Simulation summary

According to PBE, Mg<sub>5</sub>CuO<sub>6</sub> (magnesium copper oxide) (C2/m, monoclinic) has an electronic density of states near the Fermi level (within about 0.4 eV) of 0.190 states/eV per atom, a DOS spin polarization near E<sub>F</sub> of -83.33 % and a largest local magnetic moment (spin contribution) of 0.595 μ_B. At the GW (G0W0@PBE) level, rutile TiO2 (P42/mnm) (+1.5% biaxial strain in the (001) plane, other dimensions held) shows a theoretical E<sub>g</sub> (direct) of 3.280 eV. Experimentally, unstrained TiO2 (rutile, P42/mnm) has a smallest direct gap of 3.2 eV. According to r2SCAN+D3(BJ), bismuth tellurium chloride (BiTeCl) (P6<sub>3</sub>mc, hexagonal) (-0.75% uniaxial strain along [0001]) has a directional harmonic mean hole mass ⟨1/m<sub>h</sub>*⟩⁻¹ of 0.804 m_0, a strain energy E<sub>s</sub> of 0.113 meV per atom and a uniaxial tensile stress (negative in compression) of -0.142 GPa. At the PBE+D3(BJ) level, MgSnO2 (Imma) (-2.4% uniaxial strain along [010]) shows a cell volume per atom of 16.3 Å³ per atom.